DFT results

Within r²SCAN, MgZnO2 (R-3m) is found to have a ΔE$_f$ of -2.30 eV/atom.
AgAl (#65) (using the IrAg cell parameters) was studied in PBEsol, where its density of states within about 0.2 eV of the Fermi energy equals 0.305 states/eV per atom and its mean magnitude of the group velocity on the Fermi surface equals 10.65 10⁵ m/s.